First-principles data

1. orthorhombic AlW2 (Fmmm, orthorhombic): LDA (VWN) density of states within about 0.2 eV of the Fermi level 0.542 states/eV per atom, mean Fermi velocity 5.607 10⁵ m/s